Simulation summary

Ni5Pb (space group R32, No. 155); PBEsol; bulk modulus B: 185 GPa
BaTiWO6 (space group P312, No. 149); CHGNet 0.3.0+D3(BJ) (machine-learned potential); bulk modulus B: 75 GPa
SrGa2O4 (space group P21, No. 4); MACE-MPA-0 (machine-learned potential); bulk modulus B: 59 GPa
CrRh2 (space group P63/mmc, No. 194); PBEsol; bulk modulus B: 281 GPa